When Cu2 supported on Si(100)-2×1 saturated with OH and H (one of each per dimer, all OH on the same side of the row) (most favorable adsorption geometry found, cluster unreacted with the surface) is calculated with PBEsol (remark: the same calculation in r2SCAN+rVV10 missed its lab check; an atom lies within the surface; includes the cost of raising sunken adatoms to the surface), the energy released per atom when isolated adatoms aggregate into the cluster (positive if exothermic) is 0.06 eV and the energy cost of splitting off one atom as an isolated adatom is 0.12 eV. We ran rev-vdW-DF2 on a 3-atom Ir cluster on bare Ge(100), with buckled dimers (p(2×2)) (lowest form found, including any reaction with the surface) (remark: the same calculation in r2SCAN+rVV10 missed its lab check; may include a change of the surface itself; an atom lies within the surface; it reacts with the surface, and a lower structure may well be missing) and found that its energy released per atom when isolated adatoms aggregate into the cluster (positive if exothermic) is 1.48 eV, its energy per atom relative to the bulk metal is 0.15 eV and its energy released per atom on forming the adsorbed cluster from free gas-phase atoms (positive if exothermic) is 7.56 eV. We ran r2SCAN+rVV10 on a cluster of 4 Mo atoms on the bare (0001) surface of α-Al₂O₃ (most favorable adsorption geometry found, cluster unreacted with the surface) (remark: this method missed its lab check) and found that its energy released per atom when isolated adatoms aggregate into the cluster (positive if exothermic) is 2.06 eV, its energy cost of splitting off one atom as an isolated adatom is 2.85 eV, its energy per atom relative to the bulk metal is 2.65 eV, its energy released per atom on forming the adsorbed cluster from free gas-phase atoms (positive if exothermic) is 3.34 eV and its splitting energy into 2-atom + 2-atom adsorbed clusters is 2.98 eV. We ran PBEsol on Sb 3-mer on monolayer hexagonal BN (most favorable adsorption geometry found, cluster unreacted with the surface) (remark: the same calculation in r2SCAN+rVV10 missed its lab check) and found that its energy released per atom when isolated adatoms aggregate into the cluster (positive if exothermic) is 2.04 eV, its energy cost of splitting off one atom as an isolated adatom is 2.63 eV and its energy released per atom on forming the adsorbed cluster from free gas-phase atoms (positive if exothermic) is 2.09 eV. We ran rev-vdW-DF2 on a 4-atom Cu cluster on hydroxylated monoclinic HfO2(-111), with 2.3 terminal OH and 2.3 bridging OH per nm² (most favorable adsorption geometry found, cluster unreacted with the surface) (remark: the same calculation in r2SCAN+rVV10 missed its lab check) and found that its energy released per atom when isolated adatoms aggregate into the cluster (positive if exothermic) is 1.29 eV, its energy cost of splitting off one atom as an isolated adatom is 2.19 eV, its energy per atom relative to the bulk metal is 1.24 eV, its energy released per atom on forming the adsorbed cluster from free gas-phase atoms (positive if exothermic) is 2.36 eV and its splitting energy into 2-atom + 2-atom adsorbed clusters is 0.83 eV. We ran PBEsol on the clean TiN(100) surface with an adsorbed Pd_5 cluster (most favorable adsorption geometry found, cluster unreacted with the surface) (remark: the same calculation in r2SCAN+rVV10 missed its lab check) and found that its energy released per atom when isolated adatoms aggregate into the cluster (positive if exothermic) is 0.81 eV, its energy cost of splitting off one atom as an isolated adatom is 1.27 eV, its energy per atom relative to the bulk metal is 0.82 eV, its energy released per atom on forming the adsorbed cluster from free gas-phase atoms (positive if exothermic) is 3.63 eV and its splitting energy into 3-atom + 2-atom adsorbed clusters is 1.80 eV. We ran r2SCAN+rVV10 on a 4-atom Rh cluster on Mo(110) (lowest form found, unreacted with the surface) (remark: this method missed its lab check) and found that its energy released per atom when isolated adatoms aggregate into the cluster (positive if exothermic) is 0.14 eV, its energy cost of splitting off one atom as an isolated adatom is 0.28 eV, its energy per atom relative to the bulk metal is -0.35 eV, its energy released per atom on forming the adsorbed cluster from free gas-phase atoms (positive if exothermic) is 6.13 eV and its splitting energy into 2-atom + 2-atom adsorbed clusters is 0.45 eV. We ran rev-vdW-DF2 on a 4-atom Rh cluster on bare wurtzite ZnO(10-10) (lowest form found, unreacted with the surface) (remark: the same calculation in r2SCAN+rVV10 missed its lab check; its magnetic state differs between methods) and found that its energy released per atom when isolated adatoms aggregate into the cluster (positive if exothermic) is 1.38 eV, its energy cost of splitting off one atom as an isolated adatom is 1.87 eV, its energy per atom relative to the bulk metal is 2.19 eV and its energy released per atom on forming the adsorbed cluster from free gas-phase atoms (positive if exothermic) is 3.93 eV.